First-principles data

Compound & Case & Functional & Remark & Thermochemical threshold energy at 0 K [eV] \\
\hline
H⁻ formation from gaseous TeHF by electron-induced ion-pair dissociation, leaving TeF⁺ & - & ωB97M-V//ωB97X-D3(BJ) & not checked against measurements & 11.01 \\
the gas-phase dissociative ionization e⁻ + ZnH(SiMe3) → Zn(SiMe3) + H⁺ + 2 e⁻ & - & ωB97M-V//ωB97X-D3(BJ) & not checked against measurements & 16.68 \\
Ge(SiH3) + H⁻ channel of DEA to gaseous GeH(SiH3) & - & PBE0-D3(BJ)//ωB97X-D3(BJ) & not checked against measurements & 2.20 \\
dissociative ionization of gas-phase GaH2Br by electron impact to give GaH2⁺ + Br + 2e⁻ & - & CCSD(T)//ωB97X-D3(BJ) & not checked against measurements & 10.96 \\
gas-phase dissociative ionization e⁻ + Si(nPr)(OMe) → Si(nPr) + OCH3⁺ (rearranged) + 2 e⁻ & - & B2GP-PLYP-D3(BJ)//ωB97X-D3(BJ) & not checked against measurements & 11.84 \\
gas-phase ion-pair formation e⁻ + GeCl3(OEt) → GeCl3⁻ + OEt⁺ (rearranged) + e⁻ & - & r2SCAN-D4//ωB97X-D3(BJ) & not checked against measurements & 6.08 \\
gas-phase ion-pair formation e⁻ + GeH3(OMe) → GeH3⁻ + OCH3⁺ (rearranged) + e⁻ & - & CCSD(T)//ωB97X-D3(BJ) & not checked against measurements & 9.31 \\
gas-phase dissociative ionization e⁻ + SiF3(SMe) → SiF3⁺ + SMe + 2 e⁻ & - & ωB97M-V//ωB97X-D3(BJ) & not checked against measurements & 13.06 \\
gas-phase dissociative ionization e⁻ + GaMe3(NCMe) → GaMe3⁺ + MeCN + 2 e⁻ & NCMe: acetonitrile & r2SCAN-D4//ωB97X-D3(BJ) & not checked against measurements & 8.82 \\
gas-phase dissociative ionization e⁻ + SbH2(OiPr) → SbH2 + OiPr⁺ (rearranged) + 2 e⁻ & - & ωB97M-V//ωB97X-D3(BJ) & not checked against measurements & 8.28 \\
gas-phase dissociative electron attachment e⁻ + Hacac → CH3C(OH)CHCO⁻ (rearranged) + CH3 & parent molecule: acetylacetone (enol) & ωB97M-V//ωB97X-D3(BJ) & not checked against measurements & 1.02 \\
gas-phase electron-impact dissociative ionization RuH + e⁻ → Ru⁺ + H + 2e⁻ & - & CCSD(T)//ωB97X-D3(BJ) & not checked against measurements; includes a large, rough spin-orbit shift; an atom's spin-orbit lowering may be too small & 9.84 \\